Sc4As3S (Cmmm)
functional: DFT-r2SCAN
density of states within about 0.2 eV of the Fermi level: 0.231 states/eV per atom

trigonal Zr6N2O (P-31m, #162)
functional: rMS-RPBEl
density of states within about 0.2 eV of the Fermi level: 0.794 states/eV per atom

tetragonal TiPt6Pd (P4/mmm, #123)
functional: LAK
density of states within about 0.2 eV of the Fermi level: 0.842 states/eV per atom

B11 TiAg (P4/nmm), +3.6% shear strain between [100] and [001]
functional: revTPSS
density of states within about 0.2 eV of the Fermi level: 0.449 states/eV per atom
mean Fermi velocity: 3.930 10⁵ m/s
energy relative to the unstrained cell: 5.088 meV/atom
shear stress: 2.685 GPa

tetragonal Ru4RhAl5 (P4/mmm, #123)
functional: r²SCAN+rVV10
density of states within about 0.2 eV of the Fermi level: 0.618 states/eV per atom

trigonal VTe2 (P-3m1, #164), constrained to the SnTe2 lattice
functional: DFT-PBEsol
density of states within about 0.2 eV of the Fermi level: 1.805 states/eV per atom
mean Fermi velocity: 1.927 10⁵ m/s
spin polarisation near the Fermi level: 68.16 %
largest spin moment on one atom: 1.918 μB

MoB (I41/amd), +1.6% biaxial strain in the (100) plane, other dimensions held
functional: DFT-PBEsol
density of states within about 0.2 eV of the Fermi level: 0.350 states/eV per atom
energy relative to the unstrained cell: 12.19 meV/atom
mean in-plane stress, positive in tension: 11.55 GPa

YAgCu (I4mm)
functional: r²SCAN+SOC
density of states within about 0.2 eV of the Fermi level: 0.390 states/eV per atom
mean Fermi velocity: 5.945 10⁵ m/s